{"formula": "polar o-phase (Pca21) ZrO₂ containing uncompensated O vacancies at a site concentration of 3.12%", "case": "Zr₃₂O₆₂ supercell, +2% biaxial strain in the (111) film plane", "xc": "r²SCAN+rVV10", "mean Bader charge of Zr [e]": 2.62}